First-principles data

CaMnCoGe2 (space group P4/mmm, #123)
functional: GGA-PBE
volumetric mass density: 5.88 g cm⁻³
energy above the convex hull of competing phases: 4 meV per atom
E_coh: 4.05 eV per atom
density of states at the Fermi level: 0.41 per eV per atom

HfIBr (space group Pnma, #62)
functional: r²SCAN+rVV10
volumetric mass density: 7.56 g cm⁻³
energy above the convex hull of competing phases: 58 meV per atom
E_coh: 4.29 eV per atom

MnMoN2 (space group Pbcm, #57)
functional: r²SCAN
volumetric mass density: 7.39 g cm⁻³
E_coh: 5.24 eV per atom

copper germanium telluride (space group Imm2, #44)
functional: r²SCAN+rVV10
volumetric mass density: 6.11 g cm⁻³
energy above the convex hull of competing phases: 15 meV per atom
E_coh: 3.40 eV per atom
density of states at the Fermi level: 0.15 per eV per atom
experiment: Cu2GeTe3 (tetragonal): density = 6.13 g/cm³ (X-ray density from measured cell)

CuNiO2 (space group C2/m)
functional: r²SCAN
volumetric mass density: 6.72 g cm⁻³
energy above the convex hull of competing phases: 14 meV per atom
E_coh: 4.51 eV per atom

Bi2F9 (space group R-3)
functional: r²SCAN+rVV10
volumetric mass density: 3.58 g cm⁻³
energy above the convex hull of competing phases: 67 meV per atom
E_coh: 3.23 eV per atom

LiNiVO4 (space group Imma)
functional: PBE+U
volumetric mass density: 4.17 g cm⁻³
experiment: LiNiVO4 (spinel, Fd-3m): density = 4.328 g/cm³ (X-ray density)

ferroelectric perovskite cadmium metatitanate (space group Pna21, #33)
functional: r²SCAN
volumetric mass density: 6.27 g cm⁻³
energy above the convex hull of competing phases: 26 meV per atom
E_coh: 5.38 eV per atom
experiment: CdTiO3 (orthorhombic, Pnma): density = 6.5 g/cm³ (298 K)